ωB97M-V//r2SCAN+rVV10 gives bis(ethylcyclopentadienyl)ruthenium adsorbed on a full inhibitor layer of butanoic acid (bound by nPrCOOH + OH* → C4H7O2* + H2O; 3.4 per nm²) on a-SiO2 (4.1 OH/nm²) (1.45 nm² cell) (remark: not checked against measurements; one patch of a glass that a learned potential made; the slab has a lower form) an energy change on adsorption of the intact molecule (negative if bound) of -0.99 eV. rev-vdW-DF2//r2SCAN+rVV10 gives MoF6 adsorbed on a full inhibitor layer of (dimethylamino)trimethylsilane (bound by SiMe3(NMe2) + H* → SiC3H9* + C2H7N; 2.7 per nm²) on a-Al2O3 (7.2 OH/nm²) (1.11 nm² cell) (remark: not checked against measurements; one patch of a glass that a learned potential made; the slab has a lower form) an energy change on adsorption of the intact molecule (negative if bound) of -0.35 eV. optB88-vdW//r2SCAN+rVV10 predicts that isopropoxodimethylaluminium adsorbed on a full inhibitor layer of butanethiol (bound by BuSH → C4H9S* + ½ H2; 5.7 per nm²), less one molecule per cell, on clean (0001) surface of ruthenium (1.57 nm² cell) (remark: not checked against measurements) has an energy change on adsorption of the intact molecule (negative if bound) of -0.77 eV. rev-vdW-DF2//r2SCAN+rVV10 gives MoO2Cl2 adsorbed on a full inhibitor layer of ethanethiol (bound by EtSH → C2H5S* + ½ H2; 5.9 per nm²) on bare Mo(110) (1.54 nm² cell) (remark: not checked against measurements; it binds more strongly between the inhibitors; the adsorbed precursor is ionized, so this holds only at about one per cell) an energy change on adsorption of the intact molecule (negative if bound) of -1.06 eV. r2SCAN+rVV10 predicts that HfCl4 adsorbed on a full inhibitor layer of bis(dimethylamino)dimethylsilane (bound by SiMe2(NMe2)2 + 2 H* → SiC4H13N* + C2H7N; 2.0 per nm²) on a-WO3 with 4.1 OH/nm² (W native oxide model) (1.46 nm² cell) (remark: not checked against measurements; one patch of a glass that a learned potential made; other bonds change too) has an energy change on adsorption of the intact molecule (negative if bound) of -1.33 eV. optB88-vdW//r2SCAN+rVV10 gives HfCl4 adsorbed on a full inhibitor layer of butanethiol (bound by BuSH → C4H9* + S* + ½ H2; 2.7 per nm²), less one molecule per cell, on clean (110) surface of tungsten (1.48 nm² cell) (remark: not checked against measurements) an energy change on adsorption of the intact molecule (negative if bound) of -1.93 eV. r2SCAN+rVV10 gives MoCl5 adsorbed on a full inhibitor layer of (dimethylamino)trimethylsilane (bound by SiMe3(NMe2) + H* → SiC3H9* + C2H7N; 3.9 per nm²) on amorphous Ta2O5 with 4.7 OH per nm² (1.27 nm² cell) (remark: not checked against measurements; one patch of a glass that a learned potential made; the slab has a lower form) an energy change on adsorption of the intact molecule (negative if bound) of -0.52 eV. HSE06-D3(BJ)//r2SCAN+rVV10 gives H2 adsorbed on a full inhibitor layer of butylphosphonic acid (bound by BuPO3H2 + OH* → PC4H10O3* + H2O; 4.5 per nm²) on hydroxylated m-ZrO2(-111) slab carrying 4.5 bridging OH per nm² (1.33 nm² cell) (remark: r2SCAN+rVV10 missed its lab check on layers' densities and losses; the reference surface relaxed to a lower form) an energy change on adsorption of the intact molecule (negative if bound) of -0.08 eV. RPBE//r2SCAN+rVV10 gives (cyclopentadienyl)trimethoxohafnium adsorbed on bare TiN(100) (1.16 nm² cell) (remark: not checked against measurements; crowded by its periodic images) an energy change on adsorption of the intact molecule (negative if bound) of -0.21 eV. r2SCAN+rVV10 gives bis(acetylacetonato)dioxomolybdenum adsorbed on a full inhibitor layer of acetic acid (bound by AcOH + NH2* → C2H3O2* + NH3; 4.3 per nm²), less one molecule per cell, on amorphous Si3N4 with 4.3 NH2 and 4.3 NH per nm² (1.16 nm² cell) (remark: not checked against measurements; crowded by its periodic images; one patch of a glass that a learned potential made; the slab has a lower form) an energy change on adsorption of the intact molecule (negative if bound) of -1.05 eV. RPBE//r2SCAN+rVV10 gives MoOCl4 adsorbed on clean (111) surface of copper (0.88 nm² cell) (remark: not checked against measurements) an energy change on adsorption of the intact molecule (negative if bound) of -0.35 eV. ωB97M-V//r2SCAN+rVV10 gives HfCl4 adsorbed on a full inhibitor layer of butylamine (bound by BuNH2 + OH* → C4H10N* + H2O; 4.2 per nm²), less one molecule per cell, on a-HfO2 (6.7 OH/nm²) (1.19 nm² cell) (remark: not checked against measurements; includes a rearrangement of the surface; one patch of a glass that a learned potential made) an energy change on adsorption of the intact molecule (negative if bound) of -2.25 eV.